First-principles data

At the r2SCAN level, copper diffusion along the Σ11 (332)[1-10] symmetric tilt grain boundary in face-centered cubic aluminum (remark: this method missed its lab check; may depend on the cell's width) shows an activation energy in the easiest direction minus the bulk value of -0.73 eV and a minimum Qgb plus segregation energy, relative to lattice diffusion of -1.18 eV. At the r2SCAN level, V migration along the hcp Ru (10-12)[1-210] symmetric tilt GB (remark: this method missed its lab check; may depend on the cell's width) shows an activation energy in the easiest direction minus the bulk value of -1.08 eV and a minimum Qgb plus segregation energy, relative to lattice diffusion of -1.50 eV. According to PBEsol, P diffusion along the Cu(111)/Si-terminated 3C-SiC(111) coincidence interface (periodic interface cell with 13:9 surface cells, 13.9° between the lattices, SiC strain -1.4% × -1.4%) (remark: the same calculation in r2SCAN missed its lab check; an idealized interface; may depend on the cell's width) has an activation energy in the easiest direction minus the bulk value of 0.64 eV and a minimum Qgb plus segregation energy, relative to lattice diffusion of -0.14 eV. According to r2SCAN, O diffusion along the Σ19 (116)[1-10] symmetric tilt grain boundary in bcc Mo (remark: this method missed its lab check; the path in the bulk is nearly flat, and its top is unsure) has an activation energy in the easiest direction minus the bulk value of 0.75 eV and a minimum Qgb plus segregation energy, relative to lattice diffusion of -1.98 eV. According to RPBE, Cl diffusion along the Σ13 (431)[-111] symmetric tilt grain boundary in fcc Cu (remark: the same calculation in r2SCAN missed its lab check; may depend on the cell's width) has an activation energy in the easiest direction minus the bulk value of -0.14 eV and a minimum Qgb plus segregation energy, relative to lattice diffusion of -1.23 eV. At the PBEsol level, iridium grain-boundary diffusion along the CSL Σ5 (210)[001] symmetric tilt boundary in face-centred cubic rhodium (remark: the same calculation in r2SCAN missed its lab check; may depend on the cell's width) shows an activation energy in the easiest direction minus the bulk value of -2.07 eV and a minimum Qgb plus segregation energy, relative to lattice diffusion of -2.09 eV.